formula	symmetry	case	method	electronic DOS in a window of about ±0.2 eV centered on the Fermi energy [states/eV per atom]
tetragonal Y<sub>3</sub>Ge<sub>2</sub>	P4/mbm, No. 127	(101) surface plane, 3.7 Å film	r²SCAN+SOC	0.948